Computed values

When a (V_O + 2H) defect near the interface of SiO$_2$ with the GaN(1$\bar{1}$00) substrate (0.7 Å into the amorphous SiO2 from interface 1) is calculated with HISS (remark: one site in one model; the passivant doesn't stay bonded at the defect; includes a wider rearrangement of the stack; the same calculation in HSE06 missed its lab check), the thermodynamic charge transition level ε(+4/+2) referenced to the GaN valence band maximum is 0.25 eV.